DFT results

Formula	Method	Reactant P-O distance to the leaving group [angstrom]	Total Wiberg-Mayer bond index to the leaving ligand	Relaxed force constant of the dissociating bond [N/m]	sum of Bader atomic charges over the leaving ligand in the reactant [e]	Electronic dissociation energy to unrelaxed fragments [kJ mol⁻¹]
gas-phase reaction P(OMe)3 → P(OMe)2 + OMe	PBE0-D3(BJ)	1.643	0.79	392	-0.77	387